[GGA-PBEsol] Fe2PCl, 2D slab (remark: doubtful: the cell's symmetry or starting geometry may have kept it from a lower structure): work function Φ = 5.43 eV